compound	case	method	remark	result
hexagonal GaN	vacancy–Ge complex (V_{Ga}–Ge_{Ga}), charge -2, atom: Ge with 4 N at 1.79 to 1.91 Å, part of the defect	HSE06 ΔSCF on r2SCAN geometries	such values missed their lab check	core-level Ge 2p binding-energy shift (relative to Ge on Ga's site at charge +1) -1.47 eV
non-crystalline In-Zn oxide of metal composition In:Zn = 5:1	O atom (of a hydroxyl; neighbours In at 2.19 Å (which has 6 O), Zn at 2.24 Å (4 O), In at 2.27 Å (6 O); H at 0.991 Å; 0.99 Å from the defect) at interstitial H (charge -1; as a hydroxyl; nearest metals Zn at 2.1 Å, In at 2.5 Å, In at 2.5 Å, In at 2.6 Å and In at 3.2 Å)	LAK on r2SCAN geometries	such values missed their lab check; a learned potential made the glass; it may ionize in a larger cell; metals trap two of the electrons, and in HSE06 such forms are almost never as stable as charge +1	quadrupole coupling C_Q of ¹⁷O -5.11 MHz; field-gradient asymmetry η 0.58
electron-impact ion-pair formation from gas-phase MoO2I2 giving MoOI2⁺ and O⁻	-	PBE0-D3(BJ)//ωB97X-D3(BJ)	not checked against measurements	thermochemical threshold energy at 0 K 13.04 eV
amorphous InGaZnO4	O atom (bonded to 1 In, 1 Ga and 2 Zn; 3.75 Å from the defect) at interstitial H (charge +1; as a hydroxyl; nearest metals Zn at 2.5 Å, In at 2.6 Å, Ga at 3.0 Å, In at 3.0 Å and In at 3.2 Å)	HSE06 on r2SCAN geometries	such values missed their lab check; a learned potential made the glass; includes a lasting rearrangement of the glass	quadrupole coupling C_Q of ¹⁷O -2.40 MHz